{"compound": "α-Al2O3", "space_group": "R-3c, no. 167", "system": "substitutional carbon on the oxygen site, neutral, 2 unpaired electrons, 1e20 defects/cm³, 300 K, relaxation-time approximation", "method": "PBEsol (partly with r2SCAN force constants) + T-matrix and Boltzmann transport", "remark": "the same calculation in r2SCAN missed its lab check; leaves out scattering by the defect's spin or reorientation", "frequency below which phonons contribute 50% of κ_L [THz]": 4.6, "phonon mean free path (MFP) at which cumulative κ reaches 50% of the total [nm]": 50}
{"compound": "amorphous oxide of In and Zn in the atomic ratio 1:5", "system": "Zn atom (bonded to 4 O; 3.83 Å from the defect) at interstitial H (charge -1; as H on metal; nearest metals Zn at 1.6 Å, Zn at 1.7 Å, Zn at 2.9 Å, Zn at 3.2 Å and Zn at 3.2 Å)", "method": "HSE06 on r2SCAN geometries", "remark": "such values missed their lab check; a learned potential made the glass; usually not the lowest form at this charge; includes a lasting rearrangement of the glass", "zinc-67 quadrupolar coupling C_Q [MHz]": 20.2}
{"compound": "freestanding (001)-oriented rutile TiO2 (P42/mnm) film 10 cation layers thick", "system": "2×2 cell, with 8 HF taken up on each face per 84 Å² cell", "method": "r2SCAN+rVV10", "remark": "not checked against measurements; sensitive to the arrangement of H", "cation interlayer distance d_7,8, counted from the higher-vacuum-level face [Å]": 1.507, "cation interlayer distance d_8,9, counted from the higher-vacuum-level face [Å]": 1.449, "cation interlayer distance d_9,10, counted from the higher-vacuum-level face [Å]": 1.502}
{"compound": "amorphous oxide of In and Ga in the atomic ratio 1:5", "system": "O atom (bonded to 2 In and 1 Ga; 3.78 Å from the defect) at interstitial H (charge -1; as H on metal; nearest metals Ga at 1.5 Å, Ga at 2.2 Å, Ga at 2.6 Å, Ga at 3.2 Å and Ga at 3.3 Å)", "method": "r²SCAN", "remark": "not checked against measurements; a learned potential made the glass; usually not the lowest form at this charge; without the cell's charged background, about 0.2 eV higher per unit of positive charge; with the core hole its sign may differ", "initial-state O 1s core-level binding energy shift relative to the O average in the defect-free film [eV]": -0.31, "ΔE_B(O 1s, initial state) with respect to the same site in the defect-free cell [eV]": 0.10}